Calculated properties

We ran DFT-HSE06 on an antimony substitutional on aluminum in zinc-blende AlP (F4̄3m, no. 216) (charge state +2) and found that its Sb–P interatomic distance (4 closest P neighbours) is 2.49 Å and its Sb–P bond-stretching force constant (4 nearest P neighbours) is 7.7 eV/Å².
We ran DFT-PBEsol on an antimony substitutional on indium in zinc-blende InP (charge-neutral) (remark: from a small supercell, whose images affect the defect strongly) and found that its Sb–P interatomic distance (4 closest P neighbours) is 2.67 Å.